{"formula": "P-62m TaN(11-20) on I41/amd HfSiO4(110)", "xc": "r²SCAN+rVV10 with HSE06 band edges", "remark": "this method failed a lab check: a barrier's change between two metals on one substrate", "Schottky barrier Φn [eV]": 3.21, "Schottky barrier Φp [eV]": 4.08}
{"formula": "La_W substitutional defect at the interface between WSi2(110) and Si(001)", "case": "at a coverage of 1.12 × 10¹⁴ atoms cm⁻²", "xc": "r²SCAN", "remark": "another sort of site lies lower; an idealized interface; this method failed its lab check", "barrier height for electrons (ΦB,n) [eV]": 0.40, "SBH for holes [eV]": 0.38}
{"formula": "film of TaMoN on AlP(001)", "xc": "r²SCAN with HSE06 band edges", "remark": "this method failed its lab check", "Schottky barrier Φn [eV]": 0.66, "Schottky barrier Φp [eV]": 1.60}
{"formula": "film of Mo on AlN(10-10)", "xc": "r²SCAN with HSE06 band edges", "remark": "this method failed its lab check", "Schottky barrier Φn [eV]": 2.73, "Schottky barrier Φp [eV]": 2.88}
{"formula": "Ni(001) on CaWO4(001) (scheelite structure)", "xc": "r²SCAN+rVV10 with HSE06 band edges", "Schottky barrier Φn [eV]": 1.42}
{"formula": "film of RhIn on AlGaN2(000-1)", "xc": "r²SCAN with HSE06 band edges", "remark": "this method failed its lab check", "Schottky barrier Φn [eV]": 2.79, "Schottky barrier Φp [eV]": 1.39}
{"formula": "Sc3InN(110)/HfS3(001) contact", "xc": "r²SCAN+rVV10 with HSE06 band edges", "remark": "this method failed a lab check: a barrier's change between two metals on one substrate", "Schottky barrier Φn [eV]": 0.03, "Schottky barrier Φp [eV]": 1.91}
{"formula": "film of RhO2 on H-terminated diamond(110)", "xc": "r²SCAN with HSE06 band edges", "remark": "this method failed its lab check", "Schottky barrier Φn [eV]": 4.89, "Schottky barrier Φp [eV]": 0.41}
{"formula": "film of Ti on AlGaN2(0001)", "xc": "r²SCAN with HSE06 band edges", "remark": "this method failed its lab check", "Schottky barrier Φn [eV]": 1.08, "Schottky barrier Φp [eV]": 3.10}
{"formula": "YMg(100)/BaTe3(001) contact", "xc": "r²SCAN+rVV10 with HSE06 band edges", "remark": "this method failed a lab check: a barrier's change between two metals on one substrate", "Schottky barrier Φn [eV]": 0.31, "Schottky barrier Φp [eV]": 1.07}
{"formula": "monolayer antimonene on Sc(0001)", "xc": "r²SCAN+rVV10 with HSE06 band edges", "remark": "the sheet didn't stay whole; this method failed a lab check: a barrier's change between two contacts, against spectra", "Schottky barrier Φn [eV]": 1.066, "Schottky barrier Φp [eV]": 0.403}
{"formula": "PtGe2(010)/monoclinic ZrO2(11-1) contact", "xc": "r²SCAN+rVV10 with HSE06 band edges", "remark": "this method failed a lab check: a barrier's change between two metals on one substrate", "Schottky barrier Φn [eV]": 1.34, "Schottky barrier Φp [eV]": 3.86}